Calculated properties

Formula	Symmetry	Method	Result	expt.
arsenic (As)	No. 12	DFT-r2SCAN	density 4.93 g/cm³; cohesive energy 2.85 eV/atom; states at Fermi level 0.064 per eV per atom	As (R-3m): cohesive energy 3.14 eV per atom; As (α, rhombohedral, R-3m): density 5.778 g/cm³
B11 Fe36	No. 6	DFT-r2SCAN	density 7.45 g/cm³; energy above competing phases 43 meV/atom; cohesive energy 5.15 eV/atom; states at Fermi level 0.46 per eV per atom	-
Ca4MnSe5	R-3m	r2SCAN+rVV10	density 4.13 g/cm³; energy above competing phases 27 meV/atom; cohesive energy 4.61 eV/atom	-
Cu2 F6 Mn1	No. 14	r2SCAN+U	density 4.59 g/cm³; energy above competing phases 7 meV/atom	-